Calculated properties

* Sr2Mg3Ag in R-3m: r²SCAN electrons per atom (filled shells, Ag 4d) 9.9, band centre from the Fermi level (filled shells, Ag 4d) -4.71 eV
* monoclinic Ag3Se4Te in C2/m, monoclinic: r²SCAN volume 22.5 Å³/atom